Formula	Space group	Theory	Remark	Energy relative to the P4/mmm ordering [meV/atom]
HfMn$_2$AsP	P4/nmm	PBEsol+SOC	doubtful: it includes the strain energy of another functional's geometry	20.68